Simulation summary

- La2TaNbO8 (C2), neutral Ta interstitial, 24-atom cell: HSE theoretical largest gap near E_F 3.193 eV, theoretical HOMO-LUMO gap 0.945 eV, total spin magnetic moment of the cell 1 μB, largest local spin magnetic moment μ_spin 0.336 μB
- Sc8Bi3AsTe4 (R-3m), neutral Bi vacancy, 32-atom cell: GGA-PBEsol mean density of states in a window of roughly ±0.4 eV centred on E_F 0.591 states/eV per atom
- ScAu5 (P-62m, #189): PET-OMAD-S (machine-learned potential) (remark: without LO-TO splitting) maximum zone-center phonon frequency (no LO-TO splitting) 214 cm^-1
- (11-20)-oriented LaIrZn surface (P-6m2, #187), t_film = 4.3 Å: LDA (remark: doubtful: it includes the strain energy of another functional's geometry) surface energy γ 1.0 J m-2
- (110)-oriented HfRhCuZn surface (F-43m, #216), t_film = 4.4 Å: r2SCAN+SOC mean density of states in a window of roughly ±0.2 eV centred on E_F 0.729 states/eV per atom
- La6GeAs3S2 (P-1, #2): BEEF-vdW mean density of states in a window of roughly ±0.4 eV centred on E_F 0.324 states/eV per atom
- Y2Sc3GaN6 (C2/m, #12), neutral V_Sc (site 1 of 2), 36-atom supercell, referenced to the pure elements: r²SCAN energy of formation 8.6 eV
- PaCl4, (001) film, thickness of about 8 Å, with substitution of the outermost Cl by Br: GGA-PBEsol mean nearest-neighbour (NN) spacing 2.644 Å, vertical distance between the top and bottom atoms 6.777 Å, shortest interatomic distance between a substituted site and the remainder of the film 2.795 Å
- ferroelectric LiNbO3 (R3c), Se substituting for Li, 1 in 8: r2SCAN+rVV10 substitutional energy 7.6 eV
- Sc4Sb3Te (Cmmm, #65), neutral V_Sb (site 1 of 2), 32-atom supercell: r²SCAN mean density of states in a window of roughly ±0.4 eV centred on E_F 0.419 states/eV per atom
- CoAl2 (P4/mmm), Cd substituting for Al, 1 in 16: TM mean density of states in a window of roughly ±0.4 eV centred on E_F 0.448 states/eV per atom
- (110)-oriented WMoAl2 surface (P4mm, #99), t_film = 6.8 Å: HSE theoretical bandgap 0.0 eV
- (110)-oriented CuAuSn surface (F-43m, #216), t_film = 4.3 Å: HSEsol (remark: doubtful: it includes the strain energy of another functional's geometry) surface energy γ 0.9 J m-2
- Pd3AsSe (C2/m, #12): GGA-PBEsol mean density of states in a window of roughly ±0.2 eV centred on E_F 0.565 states/eV per atom
- Ru5Co (P-3m1, #164), Ni_Co, 16.7% Ni doping: r2SCAN-L mean density of states in a window of roughly ±0.4 eV centred on E_F 0.918 states/eV per atom, spin polarisation in the vicinity of the Fermi level -5.77 %, largest local spin magnetic moment μ_spin 1.369 μB
- SrCaNI (P-6m2, #187), neutral V_I (next to 6 Sr), 32-atom supercell: HSE theoretical largest gap near E_F 1.387 eV, theoretical HOMO-LUMO gap 0.000 eV
- Mn4As6S3 (R3m), Si substituting for As (site 2 of 4), 1 in 12: SevenNet-l3i5 (machine-learned potential) substitutional energy -0.2 eV
- Pd3Bi2S2 (I213, #199), W_Bi, 1 in every 8 substituted: BEEF-vdW mean density of states in a window of roughly ±0.4 eV centred on E_F 0.475 states/eV per atom
- Ta3TiC3Si (Cm): HISS mean density of states in a window of roughly ±0.4 eV centred on E_F 0.243 states/eV per atom
- Mg2Sc2Ir4B (I4/mmm, #139), C_B, 1 in every 4 substituted: SOGGA11 mean density of states in a window of roughly ±0.4 eV centred on E_F 0.293 states/eV per atom
- Ni3AgAl4 (R3m, #160): GGA-PBEsol mean atomic volume 14 Å³ per atom
- alpha-Sr2VO4 (I4/mmm, #139): v2-sregTM mean density of states in a window of roughly ±0.4 eV centred on E_F 0.282 states/eV per atom, spin polarisation in the vicinity of the Fermi level 88.99 %, largest local spin magnetic moment μ_spin 0.917 μB
- Tl3In2I5 (C2/m, #12): GGA-PBEsol E_f -0.7 eV/atom
- Ta4C2SbAs (P-6m2, #187): r2SCAN-L mean density of states in a window of roughly ±0.2 eV centred on E_F 0.420 states/eV per atom